Computed values

[r²SCAN+rVV10] (100)-oriented MgNi₂Si₂ surface (I4/mmm), 7.6 Å thick: work function φ = 4.72 eV
[rVV10] W2N3 (P63/mmc), P substituting for N (3-fold site), 1 in 24: D(E) averaged from about 0.4 eV below to about 0.4 eV above EF = 0.371 states/eV per atom
[WC] (010)-oriented Mg₃Zn₃Ga₂ surface (Cmcm), 10.2 Å thick: D(E) averaged from about 0.2 eV below to about 0.2 eV above EF = 0.308 states/eV per atom
[DFT-r2SCAN] Ag4Cu (P4/nmm), (100) surface, 4.3 Å film (remark: doubtful: the cell's symmetry or starting geometry may have kept it from a lower structure): surface energy per unit area = 1.17 J/m2